Calculated properties

Calculations on Ca2CeMoO6 (calcium cerium molybdenum oxide) (P2_1/c) with r2SCAN+U shifted to the HSE06 gap yield a n∞ of 2.31, an optical dielectric constant of 5.33, a RI at 589 nm of 2.43, an optical birefringence (λ → ∞) of 0.073, a Δn at 589 nm of 0.575 and an E_onset (direct absorption, α = 1/μm) of 1.68 eV.
Calculations on La7Ta3W4O30 (lanthanum tantalum tungsten oxide) (P-1) with r2SCAN shifted to the HSE06 gap yield a n∞ of 2.14, an optical dielectric constant of 4.58, a RI at 589 nm of 2.19, an optical birefringence (λ → ∞) of 0.127, a Δn at 589 nm of 0.139 and an Abbe number Vd of 32.
With r2SCAN+U shifted to the HSE06 gap, we obtain for SnW(PO4)2 (C2/m) a n∞ of 1.97, an optical dielectric constant of 3.88, a RI at 589 nm of 2.04, an optical birefringence (λ → ∞) of 0.090, a Δn at 589 nm of 0.113 and an E_onset (direct absorption, α = 1/μm) of 3.25 eV.
With r2SCAN+U shifted to the HSE06 gap, we obtain for Ac2FeInO6 (actinium iron indium oxide) (C2/m) a n∞ of 2.10, an optical dielectric constant of 4.42, a RI at 589 nm of 2.16, an optical birefringence (λ → ∞) of 0.031, a Δn at 589 nm of 0.033 and an Abbe number Vd of 28.
With r2SCAN shifted to the HSE06 gap, we obtain for Na2Mg2RuH8 (sodium magnesium ruthenium hydride) (Pbam) a n∞ of 1.89, an optical dielectric constant of 3.55, a RI at 589 nm of 1.93, an optical birefringence (λ → ∞) of 0.106, a Δn at 589 nm of 0.118 and an Abbe number Vd of 28.
With r2SCAN+rVV10 shifted to the HSE06 gap, we obtain for C6H6N2O2S (P2_1/c) a n∞ of 1.79, an optical dielectric constant of 3.20, a RI at 589 nm of 1.84, an optical birefringence (λ → ∞) of 0.187, a Δn at 589 nm of 0.203 and an Abbe number Vd of 23.
Calculations on C6I2F4 (P2_1/c) with r2SCAN+rVV10 shifted to the HSE06 gap yield a n∞ of 1.86, an optical dielectric constant of 3.48, a RI at 589 nm of 1.92, an optical birefringence (λ → ∞) of 0.367, a Δn at 589 nm of 0.413 and an Abbe number Vd of 21.
Calculations on (C2H10N2)Br2 (C2/m) with r2SCAN+rVV10 shifted to the HSE06 gap yield a n∞ of 1.68, an optical dielectric constant of 2.83, a RI at 589 nm of 1.71, an optical birefringence (λ → ∞) of 0.038, a Δn at 589 nm of 0.042 and an Abbe number Vd of 42.
With r2SCAN+rVV10 shifted to the HSE06 gap, we obtain for CsCu2Cl3 (cesium copper chloride) (Cmcm) a n∞ of 1.81, an optical dielectric constant of 3.28, a RI at 589 nm of 1.84, an optical birefringence (λ → ∞) of 0.043, a Δn at 589 nm of 0.047 and an Abbe number Vd of 35.
Calculations on KPaSb2 (potassium protactinium antimonide) (R-3m) with r2SCAN+rVV10 shifted to the HSE06 gap yield a n∞ of 3.36, an optical dielectric constant of 11.3, a RI at 589 nm of 3.04, an optical birefringence (λ → ∞) of 0.868, a Δn at 589 nm of 0.219 and an E_onset (direct absorption, α = 1/μm) of 1.61 eV.
With r2SCAN shifted to the HSE06 gap, we obtain for Tl2BaCr2O8 (thallium barium chromium oxide) (R-3m) a n∞ of 2.19, an optical dielectric constant of 4.81, a RI at 589 nm of 2.30, an optical birefringence (λ → ∞) of 0.024, a Δn at 589 nm of 0.043 and an Abbe number Vd of 14.
Calculations on Tl2InCrCl6 (R-3) with r2SCAN+U+rVV10 shifted to the HSE06 gap yield a n∞ of 2.20, an optical dielectric constant of 4.82, a RI at 589 nm of 2.49, an optical birefringence (λ → ∞) of 0.037, a Δn at 589 nm of 0.120 and an E_onset (direct absorption, α = 1/μm) of 2.39 eV.
Calculations on ordered K2CuSb0.5As0.5 (Amm2) with r2SCAN+rVV10 shifted to the HSE06 gap yield a n∞ of 2.51, an optical dielectric constant of 6.28, a RI at 589 nm of 2.99, an optical birefringence (λ → ∞) of 0.370, a Δn at 589 nm of 0.640 and an E_onset (direct absorption, α = 1/μm) of 2.24 eV.
Calculations on Cr2XeF10 (P-1) with r2SCAN+U+rVV10 shifted to the HSE06 gap yield a n∞ of 1.69, an optical dielectric constant of 2.84, a RI at 589 nm of 1.73, an optical birefringence (λ → ∞) of 0.194, a Δn at 589 nm of 0.197 and an E_onset (direct absorption, α = 1/μm) of 2.81 eV.
Calculations on TiI2Cl (Amm2) with r2SCAN+U+rVV10 shifted to the HSE06 gap yield a n∞ of 2.19, an optical dielectric constant of 4.79, a RI at 589 nm of 2.39, an optical birefringence (λ → ∞) of 0.188, a Δn at 589 nm of 0.268 and an E_onset (direct absorption, α = 1/μm) of 2.28 eV.
Calculations on C12H6O4S4 (P2_1/c) with r2SCAN+rVV10 shifted to the HSE06 gap yield a n∞ of 2.16, an optical dielectric constant of 4.65, a RI at 589 nm of 3.37, an optical birefringence (λ → ∞) of 0.585, a Δn at 589 nm of 2.622 and an E_onset (direct absorption, α = 1/μm) of 1.95 eV.
With r2SCAN+U shifted to the HSE06 gap, we obtain for BiMnO5P (P2_1/c) a n∞ of 1.91, an optical dielectric constant of 3.63, a RI at 589 nm of 1.94, an optical birefringence (λ → ∞) of 0.042, a Δn at 589 nm of 0.048 and an Abbe number Vd of 33.
Calculations on Ba3Ce2O5F2 (I4/mmm) with r2SCAN+U shifted to the HSE06 gap yield a n∞ of 1.87, an optical dielectric constant of 3.49, a RI at 589 nm of 1.96, an optical birefringence (λ → ∞) of 0.041, a Δn at 589 nm of 0.066 and an E_onset (direct absorption, α = 1/μm) of 2.45 eV.
With r2SCAN+rVV10 shifted to the HSE06 gap, we obtain for SrHgI2 (strontium mercury iodide) (R-3m) a n∞ of 1.97, an optical dielectric constant of 3.88, a RI at 589 nm of 2.04, an optical birefringence (λ → ∞) of 0.032, a Δn at 589 nm of 0.041 and an Abbe number Vd of 18.
With r2SCAN shifted to the HSE06 gap, we obtain for MgBa4Si2N6 (Fddd) a n∞ of 2.28, an optical dielectric constant of 5.19, a RI at 589 nm of 2.41, an optical birefringence (λ → ∞) of 0.049, a Δn at 589 nm of 0.089 and an E_onset (direct absorption, α = 1/μm) of 2.75 eV.
With r2SCAN+rVV10 shifted to the HSE06 gap, we obtain for P3N3Br3F3 (Cmc2_1) a n∞ of 1.70, an optical dielectric constant of 2.91, a RI at 589 nm of 1.73, an optical birefringence (λ → ∞) of 0.015, a Δn at 589 nm of 0.016 and an Abbe number Vd of 45.
With r2SCAN shifted to the HSE06 gap, we obtain for Ag3TeF7 (Cmc2_1) a n∞ of 1.68, an optical dielectric constant of 2.83, a RI at 589 nm of 1.71, an optical birefringence (λ → ∞) of 0.050, a Δn at 589 nm of 0.055 and an Abbe number Vd of 32.
With r2SCAN shifted to the HSE06 gap + SOC, we obtain for K6SrI8 (potassium strontium iodide) (Fm-3m) a n∞ of 1.73, an optical dielectric constant of 2.98, a RI at 589 nm of 1.77, an Abbe number Vd of 26, an E_onset (direct absorption, α = 1/μm) of 4.83 eV and a calculated E_onset − Eg of 0.02 eV.
With r2SCAN+rVV10 shifted to the HSE06 gap, we obtain for ordered Cs0.5K0.5ZnSb (P-3m1) a n∞ of 2.97, an optical dielectric constant of 8.85, a RI at 589 nm of 3.69, an optical birefringence (λ → ∞) of 0.971, a Δn at 589 nm of 1.503 and an E_onset (direct absorption, α = 1/μm) of 1.33 eV.